Computed values

1. VCoNi5 (Cm): DFT (r2SCAN) density 8.86 g/cm³, cohesive energy 4.73 eV/atom, states at Fermi level 0.963 per eV per atom
2. HfCCl8 (P-1): r2SCAN+rVV10 density 3.00 g/cm³, energy above competing phases 43 meV/atom, cohesive energy 3.69 eV/atom
3. Ba2YGaTe5 (Ima2): DFT (r2SCAN) density 5.02 g/cm³, energy above competing phases 79 meV/atom, cohesive energy 3.97 eV/atom
4. In2IrBa (No. 63): DFT-PBE density 8.70 g/cm³, energy above competing phases -1 meV/atom, cohesive energy 3.84 eV/atom, states at Fermi level 0.51 per eV per atom
5. trirutile magnesium ditantalate: DFT (r2SCAN) density 7.81 g/cm³, energy above competing phases 6 meV/atom, cohesive energy 6.99 eV/atom
6. Mg(ClO3)2·2H2O (P21/c): r2SCAN+rVV10 density 2.35 g/cm³, energy above competing phases 56 meV/atom, cohesive energy 3.32 eV/atom
7. CuZn2BS4 (I-42m): DFT-PBE density 4.04 g/cm³, energy above competing phases 19 meV/atom, cohesive energy 3.59 eV/atom
8. Co8H (No. 225): DFT (r2SCAN) density 8.83 g/cm³, cohesive energy 4.42 eV/atom, states at Fermi level 0.637 per eV per atom
9. SrBaI3 (No. 9): r2SCAN+rVV10 density 4.81 g/cm³, cohesive energy 3.52 eV/atom
10. Ni3Sn-type InNi3: DFT-PBE density 9.19 g/cm³, energy above competing phases 30 meV/atom, cohesive energy 4.21 eV/atom, states at Fermi level 1.16 per eV per atom
11. Fe4HoBaO7 (No. 5): r2SCAN+U density 5.95 g/cm³, energy above competing phases 45 meV/atom
12. ZrLa2BaO6 (No. 148): DFT (r2SCAN) density 5.80 g/cm³, energy above competing phases 158 meV/atom, cohesive energy 6.74 eV/atom